{"formula": "gaseous NbF3", "case": "name: niobium trifluoride", "xc": "binary-encounter-Bethe (BEB) theory on Hartree-Fock orbitals with an ωB97M-V threshold", "remark": "not checked against measurements; Hartree-Fock's electronic state may differ from DFT's; a ground state's spin is unsure", "k_iz (Maxwellian, T_e = 2 eV) [m³/s]": 1.4e-16, "k_iz (Maxwellian, T_e = 3 eV) [m³/s]": 9.7e-16, "k_iz (Maxwellian, T_e = 5 eV) [m³/s]": 6e-15, "k_iz (Maxwellian, T_e = 10 eV) [m³/s]": 3.4e-14}
{"formula": "gaseous VMe2", "case": "name: dimethylvanadium", "xc": "binary-encounter-Bethe (BEB) theory on Hartree-Fock orbitals with an ωB97M-V threshold", "remark": "not checked against measurements; Hartree-Fock's electronic state may differ from DFT's", "k_iz (Maxwellian, T_e = 2 eV) [m³/s]": 5.5e-16, "k_iz (Maxwellian, T_e = 3 eV) [m³/s]": 3.4e-15, "k_iz (Maxwellian, T_e = 5 eV) [m³/s]": 1.8e-14, "k_iz (Maxwellian, T_e = 10 eV) [m³/s]": 8.3e-14}
{"formula": "gaseous Si(NMe2)3", "case": "name: tris(dimethylamido)silicon", "xc": "binary-encounter-Bethe (BEB) theory on Hartree-Fock orbitals with an ωB97M-V threshold", "remark": "not checked against measurements", "k_iz (Maxwellian, T_e = 2 eV) [m³/s]": 1.4e-15, "k_iz (Maxwellian, T_e = 3 eV) [m³/s]": 7.2e-15, "k_iz (Maxwellian, T_e = 5 eV) [m³/s]": 3.8e-14, "k_iz (Maxwellian, T_e = 10 eV) [m³/s]": 1.8e-13}
{"formula": "gaseous SbMe2", "case": "name: dimethylantimony", "xc": "binary-encounter-Bethe (BEB) theory on Hartree-Fock orbitals with an ωB97M-V threshold", "remark": "not checked against measurements", "k_iz (Maxwellian, T_e = 2 eV) [m³/s]": 8.3e-16, "k_iz (Maxwellian, T_e = 3 eV) [m³/s]": 4.7e-15, "k_iz (Maxwellian, T_e = 5 eV) [m³/s]": 2.3e-14, "k_iz (Maxwellian, T_e = 10 eV) [m³/s]": 9.5e-14}
{"formula": "gaseous SnH3F", "case": "name: fluorotrihydridotin", "xc": "binary-encounter-Bethe (BEB) theory on Hartree-Fock orbitals with an ωB97M-V threshold", "remark": "not checked against measurements", "k_iz (Maxwellian, T_e = 2 eV) [m³/s]": 9.1e-17, "k_iz (Maxwellian, T_e = 3 eV) [m³/s]": 9.2e-16, "k_iz (Maxwellian, T_e = 5 eV) [m³/s]": 6.9e-15, "k_iz (Maxwellian, T_e = 10 eV) [m³/s]": 3.9e-14}
{"formula": "gaseous ZrEtCl", "case": "name: chloro(ethyl)zirconium", "xc": "binary-encounter-Bethe (BEB) theory on Hartree-Fock orbitals with an ωB97M-V threshold", "remark": "not checked against measurements; Hartree-Fock's electronic state may differ from DFT's; a ground state's spin is unsure", "k_iz (Maxwellian, T_e = 2 eV) [m³/s]": 1.4e-15, "k_iz (Maxwellian, T_e = 3 eV) [m³/s]": 6.5e-15, "k_iz (Maxwellian, T_e = 5 eV) [m³/s]": 3e-14, "k_iz (Maxwellian, T_e = 10 eV) [m³/s]": 1.2e-13}
{"formula": "gaseous Cu(nacnac)(PH3)", "case": "name: (N,N'-dimethyl-2,4-pentanediiminato)(phosphine)copper", "xc": "binary-encounter-Bethe (BEB) theory on Hartree-Fock orbitals with an ωB97M-V threshold", "remark": "not checked against measurements; Hartree-Fock's electronic state may differ from DFT's", "k_iz (Maxwellian, T_e = 2 eV) [m³/s]": 1.6e-15, "k_iz (Maxwellian, T_e = 3 eV) [m³/s]": 8e-15, "k_iz (Maxwellian, T_e = 5 eV) [m³/s]": 4e-14, "k_iz (Maxwellian, T_e = 10 eV) [m³/s]": 1.9e-13}
{"formula": "gaseous MoH5", "case": "name: molybdenum pentahydride", "xc": "binary-encounter-Bethe (BEB) theory on Hartree-Fock orbitals with an ωB97M-V threshold", "remark": "not checked against measurements; Hartree-Fock's electronic state may differ from DFT's", "k_iz (Maxwellian, T_e = 2 eV) [m³/s]": 2.2e-16, "k_iz (Maxwellian, T_e = 3 eV) [m³/s]": 1.8e-15, "k_iz (Maxwellian, T_e = 5 eV) [m³/s]": 1.2e-14, "k_iz (Maxwellian, T_e = 10 eV) [m³/s]": 5.9e-14}
{"formula": "gaseous GeMeBr3", "case": "name: tribromo(methyl)germane", "xc": "binary-encounter-Bethe (BEB) theory on Hartree-Fock orbitals with an ωB97M-V threshold", "remark": "not checked against measurements", "k_iz (Maxwellian, T_e = 2 eV) [m³/s]": 3.9e-16, "k_iz (Maxwellian, T_e = 3 eV) [m³/s]": 3.6e-15, "k_iz (Maxwellian, T_e = 5 eV) [m³/s]": 2.5e-14, "k_iz (Maxwellian, T_e = 10 eV) [m³/s]": 1.3e-13}
{"formula": "gaseous WF5(OSiMe3)", "case": "name: pentafluoro(trimethylsiloxo)tungsten", "xc": "binary-encounter-Bethe (BEB) theory on Hartree-Fock orbitals with an ωB97M-V threshold", "remark": "not checked against measurements; Hartree-Fock's electronic state may differ from DFT's", "k_iz (Maxwellian, T_e = 2 eV) [m³/s]": 1.3e-16, "k_iz (Maxwellian, T_e = 3 eV) [m³/s]": 1.5e-15, "k_iz (Maxwellian, T_e = 5 eV) [m³/s]": 1.4e-14, "k_iz (Maxwellian, T_e = 10 eV) [m³/s]": 9.4e-14}
{"formula": "gaseous TiCl3(NCO)", "case": "name: trichloro(isocyanato)titanium", "xc": "binary-encounter-Bethe (BEB) theory on Hartree-Fock orbitals with an ωB97M-V threshold", "remark": "not checked against measurements; Hartree-Fock's electronic state may differ from DFT's", "k_iz (Maxwellian, T_e = 2 eV) [m³/s]": 1.7e-16, "k_iz (Maxwellian, T_e = 3 eV) [m³/s]": 1.9e-15, "k_iz (Maxwellian, T_e = 5 eV) [m³/s]": 1.5e-14, "k_iz (Maxwellian, T_e = 10 eV) [m³/s]": 9.3e-14}
{"formula": "gaseous Sn(OtBu)4", "case": "name: tetrakis(tert-butoxo)tin", "xc": "binary-encounter-Bethe (BEB) theory on Hartree-Fock orbitals with an ωB97M-V threshold", "remark": "not checked against measurements", "k_iz (Maxwellian, T_e = 2 eV) [m³/s]": 7.2e-16, "k_iz (Maxwellian, T_e = 3 eV) [m³/s]": 6.7e-15, "k_iz (Maxwellian, T_e = 5 eV) [m³/s]": 5.1e-14, "k_iz (Maxwellian, T_e = 10 eV) [m³/s]": 3e-13}